* N at a subsurface interstitial site of Mo(100), N areal density 1.3 nm⁻², energetically preferred site between 2.15 and 4.3 Å deep: r²SCAN+rVV10 on rescaled rev-vdW-DF2 geometries (remark: the same calculation in rev-vdW-DF2 missed its lab check on pure metals; reference state: run without spin, though it may be magnetic) energy difference ΔE with respect to N at the surface adsorption site 2.61 eV
* subsurface interstitial N under the Si-terminated TaSi2(10-12) surface, the most weakly bound atom of an adsorbed layer of 9.8 N atoms/nm² (10 per cell), with the others left on the surface, most stable site 2.15 to 4.3 Å deep: RPBE on rescaled rev-vdW-DF2 geometries (remark: the same calculation in rev-vdW-DF2 missed its lab check on pure metals; the layer reconstructs the surface, and other reconstructions may be lower) energy difference ΔE with respect to N at the surface adsorption site 1.95 eV
* N at a subsurface interstitial site of Ru(10-11), weakest-bound N at 10.6 atoms/nm² (7/cell), most stable site at 2.15–4.3 Å depth, others still adsorbed: RPBE on rescaled rev-vdW-DF2 geometries (remark: the same calculation in rev-vdW-DF2 missed its lab check on pure metals; reference state: metastable, as a structure with two adatoms bonded lies lower) energy difference ΔE with respect to N at the surface adsorption site 0.91 eV